DFT results

With optB88-vdW//rev-vdW-DF2, we obtain for IrCp adsorbed on Ir(111) precovered with 3.9 N per nm² (1.03 nm² cell) (remark: the same calculation in rev-vdW-DF2 missed its lab check on clean surfaces) a formation energy referenced to solid Ir and gas-phase CH4 and H2 of 5.02 eV and a change in E_ads with respect to the pristine surface (positive = less strongly bound) of 0.14 eV.
With rev-vdW-DF2, we obtain for Co(CO)(NO) adsorbed on Al/Co-terminated CoAl(110) precovered with 11.0 O per nm² (0.91 nm² cell) (remark: this method missed its lab check on clean surfaces; the surface itself rearranges) a formation energy (reference states: Co(s), CH4(g), H2O(g), NH3(g), H2(g)) of 3.91 eV.
Calculations on interstitial oxygen near the interface between amorphous HfO2 and the underlying amorphous InGaZn4O7 (2.4 Å into the amorphous HfO2 from interface 1, bonded to 3 Hf + 1 O at charge +2, bonded to 4 Hf at charge -2, Fermi level at the VBM of amorphous InGaZn4O7, against O2 molecules) with HISS (remark: one site in one model; its depth differs with its charge; not checked against measurements) yield an E^f (q = +1) of -0.36 eV.
With DD-PBE0, we obtain for Cl_i in amorphous In2O3 (at a site where it rests at charge -1 as a chloride ion, with Cl bonded to In at 2.62 Å, In at 2.68 Å, In at 2.88 Å, Fermi level at the conduction band minimum, against ½Cl2) (remark: a learned potential made the glass; not checked against measurements; one site in one model; a lower form exists; includes a lasting rearrangement of the glass) a defect formation energy E^f[X^q] for q = -1 of -0.35 eV.
With r2SCAN+rVV10//rev-vdW-DF2, we obtain for Hf(CH3NCH2)(N(CH3)2)3 adsorbed on Si-terminated HfSi(210) (axes b < c < a) (remark: the same calculation in rev-vdW-DF2 missed its lab check) an E_f (vs. Hf(s), CH4(g), NH3(g), H2(g)) of 3.62 eV.
Calculations on V_Si near the Si2N2O/Si(001) interface (0.9 Å into the Si from interface 2, at a site bonded to 1 N + 1 O + 2 Si, Fermi level at the VBM of Si, against Si) with DFT-r2SCAN (remark: one site in one model; not checked against measurements) yield an E^f (q = +1) of 2.70 eV.
Calculations on Al(C2H5)F on the Al-terminated (110) surface of D0₂₃ ZrAl3 with RPBE//rev-vdW-DF2 (remark: the same calculation in rev-vdW-DF2 missed its lab check) yield an E_f (vs. Al(s), CH4(g), HF(g), H2(g)) of -0.43 eV.
Calculations on COOH adsorbed on the Rh(111) surface with 1.9 preadsorbed EtCp ligands per nm² (1.57 nm² cell) with r2SCAN+rVV10//rev-vdW-DF2 (remark: the same calculation in rev-vdW-DF2 missed its lab check on clean surfaces; the slab's lower magnetic state isn't used) yield a ΔEf (vs. H2O(g), CH4(g), H2(g)) of 1.17 eV.
With rev-vdW-DF2, we obtain for CH3CCHC(CH2)O on Al-terminated Ni2Al3(10-11) (remark: this method missed its lab check) a ΔEf (vs. CH4(g), H2O(g), H2(g)) of 3.26 eV.
Calculations on interstitial O near SiO2 on the (0001)/(000-1) faces of 4H-SiC, model 3 (0.3 Å into the 4H-SiC from interface 1, the Si face, (0001), of 4H-SiC against SiO2, bonded to 2 Si at charge 0, bonded to 2 Si at charge -2, Fermi level at the VBM of 4H-SiC, against O2 molecules) with DFT-r2SCAN (remark: one site in one model; the defect moves or rebonds away from this site; not checked against measurements) yield an E^f (q = 0) of 0.94 eV.
With DFT-r2SCAN, we obtain for interstitial oxygen near the interface between amorphous ZrO2 and the underlying amorphous Al2O3 (1.5 Å into the amorphous Al2O3 from interface 1, bonded to 1 Al + 3 Zr at charge +2, bonded to 3 Al + 1 Zr at charge -2, Fermi level at the VBM of amorphous ZrO2, against O2 molecules) (remark: one site in one model; not converged with the cell's size; not checked against measurements) an E^f (q = -1) of 1.76 eV.
With HISS, we obtain for an Al vacancy near the interface of SiO2 on the polar faces of Al0.25Ga0.75N (5.8 Å into the Al0.25Ga0.75N from interface 1, the metal face, (0001), of Al0.25Ga0.75N against SiO2, at a site bonded to 4 N, Fermi level at the VBM of Al0.25Ga0.75N, against fcc Al) (remark: one site in one model; not converged with the cell's size; an unsure charge correction; a hybrid's energy for a metal is a doubtful reference; not checked against measurements) an E^f (q = -3) of 16.97 eV.
With r2SCAN+rVV10//rev-vdW-DF2, we obtain for the SiHCl2 adsorbate on the NiSi(111) slab with mixed Ni–Si termination and a pre-existing adlayer of 2.6 PF3 units per nm² (1.16 nm² cell) (remark: the same calculation in rev-vdW-DF2 missed its lab check on clean surfaces) a ΔEf (vs. HCl(g), SiH4(g), H2(g)) of -2.73 eV and a change in E_ads with respect to the pristine surface (positive = less strongly bound) of 0.08 eV.
With DFT-r2SCAN, we obtain for interstitial oxygen near the interface between amorphous HfO2 and the underlying amorphous In2O3 (2.9 Å into the amorphous In2O3 from interface 2, bonded to 1 Hf + 2 In at charge +1, bonded to 4 In at charge -2, Fermi level at the VBM of amorphous In2O3, against O2 molecules) (remark: one site in one model; the defect moves or rebonds away from this site; a charge may be bound only by the small cell; not checked against measurements) an E^f (q = +1) of 0.08 eV.
Calculations on interstitial O near the interface of SiO2 on Si(001) (0.1 Å into the amorphous SiO2 from interface 1, bonded to 2 Si at charge 0, Fermi level at the VBM of Si, against O2 molecules) with DFT-r2SCAN (remark: one site in one model; not checked against measurements) yield an E^f (q = 0) of -4.42 eV.
Calculations on interstitial lithium near the interface between amorphous Al2O3 and the underlying amorphous InGaZn4O7 (1.3 Å into the amorphous Al2O3 from interface 1, bonded to 4 O at charge +1, Fermi level at the VBM of amorphous InGaZn4O7, against bcc Li) with HISS (remark: one site in one model; a hybrid's energy for a metal is a doubtful reference; not checked against measurements) yield an E^f (q = +1) of -5.23 eV.